Simulation summary

Calculations on monoclinic Ge4Mg2SSe3Te2 in Cm, #8 with r²SCAN yield a formation energy of -0.48 eV/atom.
With r2SCAN+SOC, we obtain for monoclinic Cs3I5In2 in C2/m, #12 (remark: doubtful: it includes the strain energy of another functional's geometry) a formation energy of -1.36 eV/atom.
Calculations on MgCd5Te6 in R3 with GGA-PBEsol yield a formation energy of -0.45 eV/atom.
With r²SCAN, we obtain for rhombohedral FeRe3ScTi in R3m, #160 a formation energy of -0.27 eV/atom.
Calculations on rhombohedral AuCaZn2 in R3m, #160 with GGA-PBEsol yield a formation energy of -0.39 eV/atom.
With r2SCAN+D3(BJ), we obtain for rhombohedral Br6Cu2Sn in R-3, #148 a formation energy of -0.74 eV/atom.
Calculations on Zr3Se4Te2 in P3m1 with r2SCAN+D3(BJ) yield a formation energy of -1.40 eV/atom.
Calculations on Ag3PO4 in I-42m with RPA@r2SCAN yield a formation energy of -1.18 eV/atom. Experiment gives Ag3PO4 (P-43n) a formation enthalpy of -1005 kJ/mol (298 K).
With HSE, we obtain for orthorhombic SnTi2V in Ama2, #40 (remark: doubtful: it includes the strain energy of another functional's geometry) a formation energy of -0.21 eV/atom.
Calculations on trigonal B2GaNP2 in P3m1, #156 with HSE (remark: doubtful: it includes the strain energy of another functional's geometry) yield a formation energy of -0.50 eV/atom.
Calculations on In5Al3Sb8 in R3m with r²SCAN yield a formation energy of -0.24 eV/atom.
Calculations on hexagonal NbPt3 in P6_3/mmc, #194 with r²SCAN yield a formation energy of -0.70 eV/atom.
With LAK, we obtain for orthorhombic AlGaPSb in Pmc2_1, #26 a formation energy of -0.39 eV/atom.
Calculations on TaIrRhZn in I-4m2 with LDA yield a formation energy of -0.58 eV/atom.
With RPA@r2SCAN, we obtain for cubic CuNi in Pm-3m, #221 a formation energy of 0.11 eV/atom.
Calculations on rhombohedral AgF6NaSn2 in R3, #146 with r2SCAN+D3(BJ) (remark: doubtful: it includes the strain energy of another functional's geometry) yield a formation energy of -2.32 eV/atom.